Simulation summary

bare Mo(110), GaCl3 adsorbed on a full inhibitor layer of aniline (bound by aniline → C6H6N* + ½ H2; 2.6 per nm²), less one molecule per cell,, 1.54 nm² cell by r²SCAN+rVV10 → d_min(Cl_molecule–Mo_surface) 2.69 Å, shortest distance from the molecule's Ga to an inhibitor's N 1.94 Å, z-position of the precursor Ga relative to the top heavy atom of the undisturbed layer 1.4 Å, q_Bader of the adsorbed molecule -0.22 e